Compound	Method	Result
Pd(111) grown on cubic CdS(111)A	r2SCAN+rVV10	shortest interfacial contact distance 2.20 Å; potential step due to the interface dipole -0.203 eV
Sb2Se3(100) grown on CuInS2(110)	r2SCAN+rVV10 with HSE06 band edges	valence band offset ΔE_v (positive if lower in CuInS2) -0.378 eV; conduction band offset ΔE_c (positive if lower in CuInS2) -0.225 eV
P63/mmc Zr(10-11) on R-3m NaRhO2(10-14), fit 3	r2SCAN+rVV10	shortest interfacial contact distance 2.08 Å; potential step due to the interface dipole 1.14 eV
InGaP2(100) [zincblende (110)] grown on SiGe(110)	r2SCAN+rVV10	work of separation 2.54 J m⁻²; shortest interfacial contact distance 2.26 Å; potential step due to the interface dipole -0.0457 eV